Calculated properties

When aqueous [Ru(C2H6O2)(H2O)4]³⁺ (octahedral, doublet, ligand bound by 2 alcohol OH, protonated at coordinated alcohol O ×2; ligand, in any protonation state: ethylene glycol) is calculated with B3LYP-D4/C-PCM with 12 explicit outer waters, the mean bond length from Ru to the ligand's alcohol OH is 2.055 Å, the mean Ru–O(water) bond distance is 2.052 Å, the nHB donated to outer-shell waters is 10 and the number of hydrogen bonds accepted from outer-sphere water molecules is 2.